Th2SbN2 (I4/mmm): calculated and measured properties

### Lattice constant a
| source | value | notes |
|---|---|---|
| r2SCAN meta-GGA | 4.051 Å | calculated |
| lab | 4.049 Å | (Na,Bi)2O2Cl type |